- Zr2Sn, (100) film, about 8 Å thick, with Pb for the outermost Sn: HSE06 density of states N(E) averaged over approximately EF ± 0.2 eV 0.973 states/eV per atom
- MnPd2Ga, thin (100)-oriented layer, t_film ≈ 8 Å, surface ∥ parent {110}_tet, In replacing the outermost Ga: PBEsol density of states N(E) averaged over approximately EF ± 0.2 eV 0.575 states/eV per atom, maximum local spin moment 4.113 μB
- MoCr(110) surface in Pm-3m, 10.5 Å slab: HSE12s density of states N(E) averaged over approximately EF ± 0.2 eV 0.562 states/eV per atom
- ScZnIn(11-20) surface in P63mc, 6.7 Å slab: BEEF-vdW density of states N(E) averaged over approximately EF ± 0.2 eV 0.945 states/eV per atom
- gadolinium monosilicide (GdSi), thin (010)-oriented layer, roughly 8 angstroms thick: HISS density of states N(E) averaged over approximately EF ± 0.2 eV 0.259 states/eV per atom, spin polarisation near the Fermi level 68.33 %, maximum local spin moment 7.317 μB
- Ru3PtAl4 in R-3m: r2SCAN density of states N(E) averaged over approximately EF ± 0.2 eV 0.300 states/eV per atom
- NiCu2Si(100) surface in I-4m2, 9.0 Å slab: r2SCAN density of states N(E) averaged over approximately EF ± 0.2 eV 0.379 states/eV per atom
- La3PAs2(010) surface in Immm, 12.1 Å slab: WC density of states N(E) averaged over approximately EF ± 0.2 eV 0.053 states/eV per atom
- Y3C, thin (11-20)-oriented layer, ≈7 Å thick, Y → Lu substitution at the outermost Y sites: HSE06 density of states N(E) averaged over approximately EF ± 0.2 eV 0.509 states/eV per atom
- VSn, thin (10-11)-oriented layer, ≈8 Å thick, Sn → Ge substitution at the outermost Sn sites: PBEsol density of states N(E) averaged over approximately EF ± 0.2 eV 0.769 states/eV per atom, spin polarisation near the Fermi level -2.71 %, maximum local spin moment 0.648 μB
- AuInBi in R-3m: HSE06 density of states N(E) averaged over approximately EF ± 0.2 eV 0.317 states/eV per atom
- Hf3ZrPd2 in P4mm: r2SCAN density of states N(E) averaged over approximately EF ± 0.2 eV 0.628 states/eV per atom